First-principles data

Sn$_2$Pb$_3$Si$_3$ in Pm, ε$_{biax}$ = -0.8% in the (001) plane by GGA-PBE (remark: doubtful) → strain energy per atom 0.517 meV per atom
CuZrWO6 in P42nm, +2% biaxial strain in the (110) plane, other dimensions held by GGA-PBEsol (remark: doubtful) → strain energy per atom 11.43 meV per atom
wurtzite gallium(III) nitride, [1$\bar{1}$00] axis strained uniaxially by +1.2% by PET-OMAD-S (machine-learned potential) → strain energy per atom 1.329 meV per atom, applied uniaxial stress (σ > 0 for tension) 3.194 GPa
alpha-molybdenum monoboride, (001) in-plane biaxial strain of -2.4%, no out-of-plane cell relaxation by PET-OMAD-S (machine-learned potential) → strain energy per atom 26.03 meV per atom, average in-plane normal stress (+ tensile, − compressive) -18.32 GPa
Ga$_2$AlPAs$_2$ in P3m1, ε$_{biax}$ = +1.5% in the (11$\bar{2}$0) plane by MACE-MPA-0 (machine-learned potential) → strain energy per atom 4.619 meV per atom, average in-plane normal stress (+ tensile, − compressive) 2.144 GPa
SnSi$_4$C$_5$ in P3m1, [11$\bar{2}$0] axis strained uniaxially by +1.5% by PET-OMAD-S+D3(BJ) (machine-learned potential) → strain energy per atom 2.772 meV per atom, applied uniaxial stress (σ > 0 for tension) 5.338 GPa
Ge$_6$TeSe$_5$ in Cm, [001] axis strained uniaxially by +1.2% by GGA-PBEsol → strain energy per atom 0.714 meV per atom, applied uniaxial stress (σ > 0 for tension) 0.872 GPa
LiBaGaF$_6$ in P$\bar{3}$1c, [0001] axis strained uniaxially by +0.5% by SevenNet-0+D3(BJ) (machine-learned potential) → strain energy per atom 0.064 meV per atom, applied uniaxial stress (σ > 0 for tension) 0.274 GPa
Zr2MoRu3Si3 in Amm2, -2% uniaxial strain along [100] by PET-OMat-S (machine-learned potential) → strain energy per atom 2.337 meV per atom, applied uniaxial stress (σ > 0 for tension) -2.433 GPa
TeSe$_5$ in C2, ε$_{biax}$ = +1% in the (010) plane by GGA-PBEsol → strain energy per atom 1.069 meV per atom, average in-plane normal stress (+ tensile, − compressive) 0.716 GPa
SrC$_2$N$_2$S$_2$ in C2/c, [010] axis strained uniaxially by -1.6% by GGA-PBE → strain energy per atom 0.382 meV per atom, applied uniaxial stress (σ > 0 for tension) -0.384 GPa
NbTi$_5$O$_{12}$ in C2/m, ε$_{biax}$ = -0.8% in the (001) plane by PET-MAD-S 1.6 (machine-learned potential) → strain energy per atom 1.727 meV per atom, average in-plane normal stress (+ tensile, − compressive) -3.235 GPa
In$_2$PAs in P$\bar{4}$m2, ε$_{biax}$ = +1.5% in the (001) plane by GGA-PBEsol → strain energy per atom 2.567 meV per atom, average in-plane normal stress (+ tensile, − compressive) 1.117 GPa
MnFeCo2Ni4 in Pmm2, +2.25% biaxial strain in the (001) plane by MEAM (force field) → strain energy per atom 8.267 meV per atom, average in-plane normal stress (+ tensile, − compressive) 5.045 GPa
Hf$_5$NbC$_6$ in C2/m, (001) in-plane biaxial strain of +2.4%, no out-of-plane cell relaxation by PET-OMAD-S (machine-learned potential) → strain energy per atom 22.65 meV per atom, average in-plane normal stress (+ tensile, − compressive) 12.22 GPa
LiAuF$_6$ (lithium hexafluoroaurate) in R$\bar{3}$, ε$_{biax}$ = -0.8% in the (0001) plane by LDA → strain energy per atom 0.348 meV per atom, average in-plane normal stress (+ tensile, − compressive) -0.667 GPa
YSc$_4$N$_5$ in Immm, (100) in-plane biaxial strain of -3%, no out-of-plane cell relaxation by PET-MAD-S 1.6 (machine-learned potential) → strain energy per atom 33.99 meV per atom, average in-plane normal stress (+ tensile, − compressive) -16.32 GPa
Cu$_6$GaBi in P$\bar{6}$m2, ε$_{biax}$ = +1% in the (0001) plane by PET-OMat-S (machine-learned potential) → strain energy per atom 0.827 meV per atom, average in-plane normal stress (+ tensile, − compressive) 0.932 GPa
CdCrMnO4 in C2/c, +5.4% shear strain between [100] and [010] by PET-OMat-S (machine-learned potential) → strain energy per atom 8.686 meV per atom, tangential stress 4.245 GPa
CdZn5S5Se in P3m1, -1.6% biaxial strain in the (10-10) plane by GGA-PBE → strain energy per atom 4.367 meV per atom, average in-plane normal stress (+ tensile, − compressive) -1.882 GPa
SnSi11 in C222, +0.75% biaxial strain in the (001) plane by r²SCAN (remark: doubtful) → strain energy per atom 1.280 meV per atom
Sb$_4$Se$_3$Te$_3$ in P$\bar{1}$, (001) in-plane biaxial strain of +2%, no out-of-plane cell relaxation by r²SCAN+D3(BJ) → strain energy per atom 7.057 meV per atom, average in-plane normal stress (+ tensile, − compressive) 1.858 GPa
PtZrSSe$_3$, sheet, in-plane ε$_{xx}$ = ε$_{yy}$ = +0.75% by GFN1-xTB (tight binding) → strain energy per atom 0.738 meV per atom, average in-plane stress σ$_{2D}$ (+ tensile, − compressive) 0.418 N/m
LaYHf$_2$O$_7$ in Imma, ε$_{biax}$ = +0.5% in the (100) plane by SevenNet-l3i5 (machine-learned potential) → strain energy per atom 0.651 meV per atom, average in-plane normal stress (+ tensile, − compressive) 1.529 GPa
TlGaTi$_2$S$_6$ in Pmm2, ε$_{biax}$ = -0.8% in the (001) plane by LDA → strain energy per atom 0.800 meV per atom, average in-plane normal stress (+ tensile, − compressive) -0.672 GPa
Al$_2$NP in P3m1, ε$_{biax}$ = +1% in the (0001) plane by GGA-PBEsol → strain energy per atom 2.070 meV per atom, average in-plane normal stress (+ tensile, − compressive) 2.221 GPa
CaPdF$_6$ in R$\bar{3}$, (0001) in-plane biaxial strain of -3%, no out-of-plane cell relaxation by MACE-MPA-0 (machine-learned potential) → strain energy per atom 3.771 meV per atom, average in-plane normal stress (+ tensile, − compressive) -1.133 GPa
Pb5S4Se in C2/m, +3% biaxial strain in the (001) plane, other dimensions held by LDA → strain energy per atom 21.21 meV per atom, average in-plane normal stress (+ tensile, − compressive) 4.128 GPa
MnFeCo6 in P4/mmm, -2.4% uniaxial strain along [110], other dimensions held by MEAM (force field) → strain energy per atom 7.041 meV per atom, applied uniaxial stress (σ > 0 for tension) -8.668 GPa
Ge3N4 in I-43d, -0.75% biaxial strain in the (110) plane by MACE-MPA-0 (machine-learned potential) → strain energy per atom 1.508 meV per atom, average in-plane normal stress (+ tensile, − compressive) -2.751 GPa
Fe$_5$Co$_4$Pd in P4/mmm, ε$_{biax}$ = -0.5% in the (001) plane by PET-OMat-S (machine-learned potential) → strain energy per atom 0.295 meV per atom, average in-plane normal stress (+ tensile, − compressive) -0.793 GPa
Sb$_4$SeTe$_5$ in P1, ε$_{biax}$ = -1% in the (010) plane by LDA → strain energy per atom 1.258 meV per atom, average in-plane normal stress (+ tensile, − compressive) -0.673 GPa